Simulation summary

Task: estimate the DFT-LDA result for YSc2InN4 (I4/mmm) (remark: doubtful: it includes the strain energy of another functional's geometry).
Answer: energy of formation -1.60 eV/atom

Q: What does DFT-LDA give for L12-ordered Fe3Pt (remark: doubtful)?
A: The energy of formation is -0.01 eV/atom.

Q: What does WC give for Sc2CO (R-3m) (remark: doubtful: it includes the strain energy of another functional's geometry)?
A: The energy of formation is -2.01 eV/atom.

Task: estimate the PET-MAD-S 1.6 (machine-learned potential) result for Zn5S2Se2Te (I-4m2).
Answer: energy of formation -0.85 eV/atom